Computed values

Q: What does unimolecular rate theory on PBE0-D3(BJ) give for gaseous RuCp2 (p = 10 Pa, p(N$_{2}$) = 100 Pa) (remark: the same calculation in ωB97M-V missed its lab check on main-group rates)?
A: The log10 of the upper limit to the total single-step unimolecular decomposition rate in s⁻¹ at 100 °C is -47.3, the log10 of the upper limit to the total single-step unimolecular decomposition rate in s⁻¹ at 200 °C is -33.4, the log10 of the upper limit to the total single-step unimolecular decomposition rate in s⁻¹ at 300 °C is -24.4 and the log10 of the upper limit to the total single-step unimolecular decomposition rate in s⁻¹ at 400 °C is -18.0.

Q: What does unimolecular rate theory on CCSD(T)//PBE0-D3(BJ) give for gaseous Al(CH3)Cl2 (p = 10 Pa, p(N$_{2}$) = 100 Pa) (remark: the same calculation in ωB97M-V missed its lab check on main-group rates)?
A: The log10 of the upper limit to the total single-step unimolecular decomposition rate in s⁻¹ at 100 °C is -30.7, the log10 of the upper limit to the total single-step unimolecular decomposition rate in s⁻¹ at 200 °C is -20.6, the log10 of the upper limit to the total single-step unimolecular decomposition rate in s⁻¹ at 300 °C is -14.1, the log10 of the upper limit to the total single-step unimolecular decomposition rate in s⁻¹ at 400 °C is -9.7 and the conservative (lower-bound) decomposition temperature, total one-step unimolecular rate of 0.01 s⁻¹ is 730 °C.

Task: estimate the unimolecular rate theory on r²SCAN-D4//PBE0-D3(BJ) result for gaseous cyclo[C(CHCH3)CHCHCHCH] (10 Pa in 100 Pa of N2) (remark: the same calculation in ωB97M-V missed its lab check on main-group rates; faster routes may be missing).
Answer: log10 of the upper limit to the total single-step unimolecular decomposition rate in s⁻¹ at 100 °C -27.3, log10 of the upper limit to the total single-step unimolecular decomposition rate in s⁻¹ at 200 °C -18.0, log10 of the upper limit to the total single-step unimolecular decomposition rate in s⁻¹ at 300 °C -11.9, log10 of the upper limit to the total single-step unimolecular decomposition rate in s⁻¹ at 400 °C -7.7 and conservative (lower-bound) decomposition temperature, total one-step unimolecular rate of 0.01 s⁻¹ 600 °C

Task: estimate the unimolecular rate theory on r²SCAN-D4//PBE0-D3(BJ) result for gaseous NiI2 (p = 10 Pa, p(N$_{2}$) = 100 Pa) (remark: the same calculation in ωB97M-V missed its lab check on main-group rates; spin-orbit coupling is treated only roughly).
Answer: log10 of the upper limit to the total single-step unimolecular decomposition rate in s⁻¹ at 100 °C -28.3, log10 of the upper limit to the total single-step unimolecular decomposition rate in s⁻¹ at 200 °C -20.2, log10 of the upper limit to the total single-step unimolecular decomposition rate in s⁻¹ at 300 °C -14.9 and log10 of the upper limit to the total single-step unimolecular decomposition rate in s⁻¹ at 400 °C -11.2